Computed values

At the r2SCAN+DMFT at 600 K with a fixed double counting, paramagnetic level, CaCo5As3 (space group Cmcm) shows a paramagnetic DMFT band gap of 0.0 eV, a largest unscreened (instantaneous) local moment along one axis within DMFT of 1.44 μB and a largest screened local moment along one axis from paramagnetic DMFT of 0.36 μB. According to r2SCAN, Ta2MoTc (space group Fm-3m, No. 225) has an elastic shear modulus of 113 GPa and an elastic modulus of 297 GPa. According to diffusion Monte Carlo on cohesion (with LDA's fixed nodes), SrMgF4 (space group C2/c) has a DMC atomization energy per atom of 5.11 eV atom⁻¹. At the r2SCAN level, a (103) slab of Sc4PdZn3 (space group P4/mmm, No. 123) shows a γ_surf of 1.53 J m⁻². According to HSE06 fit to orders, YMnFeO5 (space group Pbam) (transition: Curie) has a Curie temperature T_C in the mean-field approximation (energy-mapping method, HSE06) of 203 K, a Curie-Weiss temperature from HSE06 energy mapping of -143 K, a spin-wave bandwidth (HSE06, total-energy mapping) of 46 meV and a spin-wave stiffness D from HSE06 energy mapping of 63 meV Å². At the HSE06 with spin-orbit coupling level, BiInTe (space group P3m1) shows an E_g(HSE06) − E_g(HSE06+SOC) of 0.00 eV. At the r2SCAN+U level, a (121) slab of orthorhombic perovskite NdScO3 (remark: 4f levels left out) shows an ionization energy of 6.20 eV. At the derived from r2SCAN and from the RPA on formation and cohesion (on r2SCAN's orbitals) level, Hf2ZrO (space group Cc) shows an abs(ΔE_f(RPA) − ΔE_f(DFT)) of 0.039 eV atom⁻¹. According to r2SCAN, a (101) slab of FeAl (space group P4/mmm, No. 123) has an electron work function of 4.67 eV. At the GW (G0W0@r2SCAN) level, C6H4P4N2F8 (space group P-1) shows a calculated energy band gap of 6.99 eV. According to r2SCAN, Mg4Cu (space group I4/m, No. 87) has an elastic shear modulus of 23 GPa and an elastic modulus of 60 GPa. At the HSE06 level, PtSe (space group P42/mmc, No. 131) shows a ΔE_f of -0.50 eV atom⁻¹. At the r2SCAN level, BaMn2Ge2 (space group I4/mmm, No. 139) shows an average volume per atom of 21.9 Å³ per atom. At the r2SCAN+U level, YMo16O44 (space group P1, No. 1) shows a net magnetization of 0.02 μ_B/atom. According to r2SCAN+U, orthorhombic Mn3V2O8 has a ΔE_f of -2.30 eV atom⁻¹. At the r2SCAN level, Bi5Ru2O12 (space group C2/m, No. 12) shows a calculated smallest direct band-gap energy E_g,dir of 0.78 eV and a calculated band gap with SOC of 0.65 eV. At the r2SCAN level, SrCa2Ti2O7 (space group Cmc21, No. 36) shows a theoretical density of 4.25 g/cm3 and an atomization energy per atom of 6.34 eV atom⁻¹. At the r2SCAN level, a (311) slab of LiSiB (space group F-43m, No. 216) (remark: may be polar) shows a γ_surf of 2.02 J m⁻². According to r2SCAN+rVV10, NdSb (space group P4/mmm, No. 123) (remark: 4f levels left out) has a calculated energy band gap of 0.00 eV. According to PBEsol+DMFT at 600 K, FeTi2O5 (space group Cmcm, No. 63) has a share of the density of states projected onto magnetic ions at the poorer edge of that gap of 6 %. At the r2SCAN+rVV10 level, LaP3O9·3H2O (space group P-6) shows a bulk modulus B of 49 GPa. At the r2SCAN level, the (112) surface of GdMgSn (space group I4/mmm) shows a γ_surf of 0.87 J m⁻². When MnB2 (P6/mmm) is measured, the saturation moment per atom is 0.19 μB (per Mn atom, corrected for Mn3B4 impurity). At the r2SCAN level, AlB2-type MnB2 (space group P6/mmm, No. 191) shows a net magnetization of 0.00 μ_B/atom. At the r2SCAN level, Er2Os3Ir (space group P63/mmc) shows an average volume per atom of 17.6 Å³ per atom. At the PBEsol+DMFT at 600 K with no U on the anions, paramagnetic level, ilmenite-type MnGeO3 (double counting: following, bands: pbesol, kelvin: 600) shows a paramagnetic DMFT band gap of 2.24 eV, a largest screened local moment along one axis from paramagnetic DMFT of 4.80 μB and a largest unscreened (instantaneous) local moment along one axis within DMFT of 4.82 μB. Experimentally, TaC (Fm-3m) has a bulk modulus of 283 GPa (rock salt, single crystal, from measured single-crystal elastic constants). According to the RPA on the bulk modulus (on r2SCAN's orbitals), cubic TaC has a random phase approximation (RPA) bulk modulus B of 342 GPa. At the r2SCAN level, KNi2S2 (space group I4/mmm, No. 139) shows a self-consistent r2SCAN anisotropy field of 9.1 T, a self-consistent r2SCAN magnetic hardness parameter of 3.57, an upper bound on the magnetic energy product calculated self-consistently with r²SCAN of 25 kJ/m³ and a μ_0M (r2SCAN) of 0.36 T. According to r2SCAN+DMFT at 600 K with a fixed double counting, Zr2Co2In (space group P4/mbm, No. 127) has a magnetic-ion contribution to the states at the poorer edge of the DMFT gap (0 if there is no gap or a wide band sets it) of 0.00 %. In the lab, SnS (Pnma) shows a cohesive energy of 682 kJ/mol (heats of formation). According to AFQMC on cohesion (with the RPA's size correction), β-SnS (space group Cmcm, No. 63) has a cohesive energy from auxiliary-field quantum Monte Carlo of 3.732 eV atom⁻¹ and a proportion of the cohesion energy arising from correlation effects of 56 %. At the r2SCAN level, Cs2Li2SiO4 (space group P-1, No. 2) shows a net magnetization of 0.00 μ_B/atom. According to HSE06, NaTl2InF6 (space group Fm-3m, No. 225) has a calculated energy band gap of 5.49 eV. According to r2SCAN, Ti5NiSb3 (space group P63/mcm, No. 193) has an elastic shear modulus of 72 GPa and an elastic modulus of 181 GPa.